Computed values

Task: estimate the r2SCAN result for a neutral V_S center in Y6As3TeS2 (space group C2/m, monoclinic) (36 atoms per supercell).
Answer: density of electronic states g(E) within roughly 0.4 eV on either side of the Fermi level 0.341 states/eV per atom

Q: What does r2SCAN give for Ca substituting for Mg in Mg2NiCu3 (space group R-3m) (1 in 8)?
A: The density of electronic states g(E) within roughly 0.4 eV on either side of the Fermi level is 0.383 states/eV per atom.